Calculated properties

Q: What does PET-MAD-S 1.6 (machine-learned potential) give for rock-salt NaCl [Fm-3m] (+2% uniaxial strain along [001], other dimensions held)?
A: The E_strain is 1.511 meV atom⁻¹ and the axial stress under uniaxial loading (tensile positive) is 1.056 GPa.

Task: estimate the PET-OMat-S (machine-learned potential) result for the tin germanide SnGe7 [Pmm2].
Answer: cell volume per atom 25.4 Å^3/atom

Q: What does DFT (PBE) give for the Fe-Pd-Pt-Ni compound Fe4Pd2PtNi [C2/m]?
A: The cell volume per atom is 13.3 Å^3/atom.

Q: What does PET-OMat-S (machine-learned potential) give for the titanium ruthenium oxide TiRuO3 [R3c]?
A: The cell volume per atom is 10.4 Å^3/atom.